According to transition-state theory on r2SCAN+rVV10, the etch step (*Si)2(*SiH)CF + HF(g) → (*Si)(*SiH)CHF + *SiF (HF breaking the C-Si back bond; C in place of the reacting Si atom) on H-terminated Si(100)-(2×1) (one H per dimer atom) (periodic slab with a lateral area of 1.18 nm²) (remark: this method missed its lab check on barriers) has a log10 reaction rate (s⁻¹ per free site, from gas, 1 Torr, 25 °C) of -18.0, a log10 reaction rate (s⁻¹ per free site, from gas, 1 Torr, 250 °C) of -9.0, a log10 reaction rate (s⁻¹ per free site, from gas, 1 Torr, 600 °C) of -4.1, a base-10 logarithm of the first-order rate constant in s⁻¹ for reaction of the adsorbed reactant at 25 °C of -14.7, a base-10 logarithm of the first-order rate constant in s⁻¹ for reaction of the adsorbed reactant at 250 °C of -3.1 and a base-10 logarithm of the first-order rate constant in s⁻¹ for reaction of the adsorbed reactant at 600 °C of 3.1.